| formula | system | method | remark | quadrupole coupling C_Q of ¹⁷O [MHz] | field-gradient asymmetry η |
|---|---|---|---|---|---|
| amorphous InGaZnO4 of low density (5.53 g/cm³) | O atom (of a hydroxyl; neighbours Zn at 1.97 Å (which has 4 O), In at 2.19 Å (5 O), In at 2.43 Å (4 O); H at 0.981 Å; 0.98 Å from the defect) at interstitial H (charge -1; as a hydroxyl; nearest metals Zn at 2.4 Å, In at 2.5 Å, In at 2.5 Å, In at 2.6 Å and Ga at 2.9 Å) | HSE06 on r2SCAN geometries | such values missed their lab check; a learned potential made the glass; it may ionize in a larger cell; metals trap two of the electrons, and in HSE06 such forms are almost never as stable as charge +1; the sign means little, as η is near 1 | -4.84 | 0.95 |